[DFT (r2SCAN)] NbTaCu6Te8 (space group F-43m): net moment = 0.00 μB per atom